We ran ωB97X-D3(BJ) on gaseous SiCp⁺ (singlet, cation of: (cyclopentadienyl)silicon) and found that its r(Si-C) (center to ligand) is 2.139 Å.
We ran PBE0-D3(BJ)//ωB97X-D3(BJ) on the gas-phase dissociative electron attachment e⁻ + Cu(OH)(Me-amd) → Cu(OH) + Me-amd⁻ (Me-amd: N,N'-dimethylacetamidinato) (remark: not checked against measurements) and found that its thermodynamic threshold energy at 0 K is 1.21 eV.
We ran r2SCAN meta-GGA on the (311) surface of MgAl2O4 (space group Fd-3m) (spinel structure, 14.6 Å slab, relaxed in the 1×1 cell, a cut that shares one atomic plane's atoms between the two sides, with O outermost on both sides, on one of the slab's two faces, for the O atom 1.14 Å below the outermost atom) (remark: may depend on the slab's thickness) and found that its outward displacement from the ideal bulk position is -0.11 Å, its in-plane displacement from the bulk position is 0.32 Å, its Bader charge is -1.66 e and its nearest O–Al separation is 1.784 Å.
When the gas-phase reaction BMe2(OMe) → BHMe2 + HCHO is calculated with r2SCAN-D4//PBE0-D3(BJ) (remark: not checked against measurements), the enthalpy of activation at 298 K (one step) is 241.7 kJ mol⁻¹.